Simulation summary

rev-vdW-DF2 gives SiH2Cl on the Si-terminated RhSi(011) surface (MnP type, axes b < a < c) with a precoverage of 10.1 F per nm² (surface cell area 1.58 nm²) (remark: the surface itself rearranges; an adsorbed state may be short-lived; the layer has a lower arrangement that the search missed; may include a further rebuilding of the surface) a shortest bond from adsorbate Si to surface Rh of 2.31 Å, a shortest bond from adsorbate H to surface Rh of 1.65 Å, a longest Si-H bond length within the adsorbate of 1.77 Å and a Si-Cl bond length within the adsorbate of 2.04 Å.